DFT results

Task: estimate the ωB97M-V/SMD//B3LYP-D4 result for the aqueous cleavage of the Si-O bond of Si(CH3)(OH)2-OSiH3 (a cluster model of a low-k organosilicate) by acid hydrolysis with H3O⁺ (6 further explicit waters, etchant at 1 mol/L, associative path) (remark: this method missed its lab check; the change with temperature is unreliable; probably too high, as the hydronium must stay beside the bond).
Answer: ΔG‡ at 80 °C (maximum rise in G from the reactants or any prior minimum) 84.6 kJ mol⁻¹, log₁₀(k$_{TST}$/s⁻¹) per bond (80 °C, [etchant] = 1 M) 0.4, ΔG‡ at 160 °C (maximum rise in G from the reactants or any prior minimum) 98.9 kJ mol⁻¹ and log₁₀(k$_{TST}$/s⁻¹) per bond (160 °C, [etchant] = 1 M) 1.0

Q: What does ωB97M-V/SMD//B3LYP-D4 give for the Si-Si bond-breaking attack of OH⁻(aq) on the Si(SiH$_{3}$)$_{2}$(OH)-SiH$_{3}$ cluster model of silicon (no extra explicit waters, [etchant] = 1 mol/L, by an associative mechanism) (remark: this method missed its lab check; the change with temperature is unreliable; with so few waters the barrier may be far off)?
A: The ΔG‡ at 80 °C (maximum rise in G from the reactants or any prior minimum) is 59.3 kJ mol⁻¹ and the log₁₀(k$_{TST}$/s⁻¹) per bond (80 °C, [etchant] = 1 M) is 4.1.